First-principles data

According to RPBE, diffusion of the interstitial N along the coincidence interface of C54 TiSi2(001) with Ti-terminated TiN(111) (surface unit cell ratio 7:19, rotation angle 4.2°, TiN strain -3.1% and -3.6%, axis convention a < b < c) (remark: the same calculation in r2SCAN missed its lab check; an idealized interface; the host has moments that may be an artifact; not relaxed in its magnetic state; the interface was relaxed in a higher electronic state) has an E_segr vs the same defect in bulk TiSi2 (<0 = bound) of -2.26 eV.
At the r2SCAN level, diffusion of the pair of substitutional B and a vacancy on Si sites along the (131) twin boundary in C54 TiSi2 (in the a<b<c setting) (remark: not checked against measurements) shows an E_segr vs the same defect in bulk TiSi2 (<0 = bound) of -1.66 eV.
At the r2SCAN level, diffusion of the pair of substitutional S and a vacancy on Si sites along the coincidence interface of C54 TiSi2(001) with N-terminated wurtzite AlN(000-1) (surface unit cell ratio 4:9, rotation angle 0.1°, AlN strain 2.5% and 1.9%, axis convention a < b < c) (remark: this method missed its lab check; an idealized interface) shows an E_segr vs the same defect in bulk TiSi2 (<0 = bound) of -2.09 eV.
According to RPBE, diffusion of the interstitial O along the coincidence interface of C54 TiSi2(001) with Ru(0001) (matched at 1:3 surface cells, rotated by 29.9°, Ru strained by 2% and 1.4%, with a the shortest axis and c the longest) (remark: the same calculation in r2SCAN missed its lab check; an idealized interface) has an E_segr vs the same defect in bulk TiSi2 (<0 = bound) of -0.56 eV.